{"formula": "orthorhombic Ga3Al2AsP4", "sg": "Imm2, No. 44", "xc": "DFT-LDA", "hole mass (harmonic mean over directions) [m_e]": 0.239}
{"formula": "cubic Sr2Sn", "sg": "Fm-3m, No. 225", "xc": "WC", "calculated band gap [eV]": 0.5}